Simulation summary

We ran PBEsol ΔSCF on r²SCAN+rVV10 geometries on a surface Ir atom (bonded to H and 9 Ir, and to Ge of the adsorbate; 0.1 Å above the adsorbate-free surface's top heavy atom; one of 3 alike) beside reacted GeH4 (split into GeH (on Ir) and 3 × H (on Ir)) on bare Ir(111) slab (areal coverage of 0.98 per square nanometer) (remark: its lab check passed, but had no case like this; other products may be lower) and found that its Ir 4f7/2 core-level binding energy (CLBE, Fermi-level reference, aligned to one measured peak) is 60.48 eV and its Ir 4f7/2 chemical shift referenced to the substrate's own Ir 4f7/2 line is -0.33 eV.